InScY2N4 (P4mm) / PET-OMAD-S (machine-learned potential) / minimum optical phonon frequency ω_min at the Γ point (imaginary modes negative) 83.95 1/cm
B2Al4AsPSb4 (P3m1) / PET-OMAD-S+D3(BJ) (machine-learned potential) / minimum optical phonon frequency ω_min at the Γ point (imaginary modes negative) 27.66 1/cm
orthorhombic perovskite barium titanium oxide, +1% biaxial strain in the (010) plane / DFT (PBEsol) / minimum optical phonon frequency ω_min at the Γ point (imaginary modes negative) -150.7 1/cm / relative permittivity εr (electronic contribution, averaged over directions) 5.936 / long-wavelength index of refraction (isotropic average) 2.436 [expt.: unstrained BaTiO3 (P4mm): electronic permittivity = 5.8 (from n squared); unstrained BaTiO3 (orthorhombic, Amm2): refractive index = 2.395 (at 589 nm, least principal value)]
In3Lu (Pm-3m) / DFT (r2SCAN) / minimum optical phonon frequency ω_min at the Γ point (imaginary modes negative) 85.03 1/cm
ZnGeN2 (R3m), at 5 GPa / DFT (PBEsol) / minimum optical phonon frequency ω_min at the Γ point (imaginary modes negative) 116.3 1/cm
LiBSe2 (P3m1) / DFT-LDA / minimum optical phonon frequency ω_min at the Γ point (imaginary modes negative) 61.99 1/cm
aluminium nitride, at 9 GPa / DFT (PBE) / minimum optical phonon frequency ω_min at the Γ point (imaginary modes negative) 235.4 1/cm / relative permittivity εr (electronic contribution, averaged over directions) 4.480 / long-wavelength index of refraction (isotropic average) 2.117 / refractive index difference ne − no 0.052 [expt.: AlN (P63mc) at ambient pressure: electronic permittivity = 4.6; AlN (wurtzite, P63mc) at ambient pressure: refractive index = 2.15 (300 K, infrared)]
hexagonal vanadium diboride, +1.6% uniaxial strain along [1-100] / DFT (r2SCAN) / minimum optical phonon frequency ω_min at the Γ point (imaginary modes negative) 445.5 1/cm